DFT results

r²SCAN gives the (101) surface of Li2Cu3 (P-1) a surface formation energy of 0.89 J m-2.
r²SCAN gives a (103)-oriented surface of tetragonal Ag2NiF6 (P42/mnm) a surface formation energy of 0.44 J m-2.
r²SCAN gives the (310) surface of La2Sc2O (P4/mmm) a surface formation energy of 1.18 J m-2.
r²SCAN gives a (110)-oriented surface of tetragonal magnesium gallate (P4122) a surface formation energy of 1.35 J m-2.
r²SCAN predicts that a (11-20)-oriented surface of WC-type ZrSe (P-6m2) has a surface formation energy of 1.54 J m-2.
r²SCAN+rVV10 predicts that the (10-3) surface of TiTe3 (P21/m) (remark: perhaps lowered by a distortion) has a surface formation energy of 0.26 J m-2.
r²SCAN predicts that the (100) surface of Ru2GeP (P21/c) has a surface formation energy of 1.77 J m-2.
r²SCAN gives a (011)-oriented surface of orthorhombic Sc6MgNi2 (Immm) (non-spin-polarized) a surface formation energy of 1.36 J m-2.
r²SCAN predicts that a (110)-oriented surface of tetragonal RhPb2 (I4/mcm) has a surface formation energy of 0.49 J m-2.
r²SCAN predicts that a (0001)-oriented surface of hexagonal Zr2PbN (P63/mmc) has a surface formation energy of 1.24 J m-2.
r²SCAN gives the (100) surface of Y2Mo3Si4 (P21/c) a surface formation energy of 1.62 J m-2.
r²SCAN+rVV10 gives a (100)-oriented surface of triclinic calcium pyrovanadate (P-1) a surface formation energy of 0.67 J m-2.
r²SCAN+rVV10 gives a (0001)-oriented surface of rhombohedral HgGa2Se2 (R-3m) a surface formation energy of 0.16 J m-2.
r²SCAN gives a (01-11)-oriented surface of trigonal ZrTi2N2 (P-3m1) a surface formation energy of 1.66 J m-2.
r²SCAN gives the (100) surface of Ca2Ga2S5 (Pbca) a surface formation energy of 0.54 J m-2.
r²SCAN gives a (221)-oriented surface of monoclinic Ca8N5 (C2/m) a surface formation energy of 0.59 J m-2.
r²SCAN predicts that the (211) surface of HoB6 (Pm-3m) has a surface formation energy of 1.82 J m-2.
r²SCAN predicts that a (110)-oriented surface of tetragonal IrCu2Ga7 (P4/mnc) has a surface formation energy of 0.94 J m-2.
r²SCAN predicts that a (001)-oriented surface of monoclinic Sr4Ta25O40 (P2/m) has a surface formation energy of 0.83 J m-2.
GGA-PBEsol gives a (012)-oriented surface of MnP-type nickel monosilicide (non-spin-polarized) a surface formation energy of 1.97 J m-2.
r²SCAN gives a (100)-oriented surface of triclinic DyMoO4Br (P-1) a surface formation energy of 0.37 J m-2.
r²SCAN predicts that a (11-3)-oriented surface of monoclinic Ca2ScNbO6 (P21/c) has a surface formation energy of 1.33 J m-2.
r²SCAN predicts that a (001)-oriented surface of orthorhombic ordered LiMg0.25Hg0.75 (Immm) has a surface formation energy of 0.68 J m-2.
r²SCAN+rVV10 gives a (111)-oriented surface of full-Heusler Sr2AuBi a surface formation energy of 0.63 J m-2.